NbWSSe₃ (#156) by HSE06+D3(BJ) -> formation energy -0.9 eV/atom
Au₂AgZn (#12) by SevenNet-0 (machine-learned potential) (remark: doubtful: it relaxed to a cell whose proportions differ from the given one's by over 8%) -> formation energy -0.1 eV/atom